According to DFT-r2SCAN, Ti6C2O (P42/mnm) has a calculated band gap of 0.00 eV. At the DFT-HSE06 level, ordered Sn0.75Si0.25O2 (P3221) shows a calculated band gap of 3.88 eV. According to G0W0 with spin-orbit coupling, MgCdO2 (Pmc21) has a calculated band gap of 3.24 eV. At the DFT-HSE06 level, AuIn3O6 (gold indium oxide) (C2/m) shows a calculated band gap of 2.44 eV. At the DFT-r2SCAN level, NiV11O18 (nickel vanadium oxide) (P1) shows a calculated band gap of 0.00 eV. According to DFT-HSE06, CuInSiS4 (I-4) has a calculated band gap of 2.81 eV. At the DFT-r2SCAN level, the Nb-Ga compound Nb2Ga3 (Fdd2) shows a calculated band gap of 0.00 eV. At the r²SCANh level, Bi2(SeO3)2(SeO4) (C2/c) shows a calculated band gap of 4.94 eV.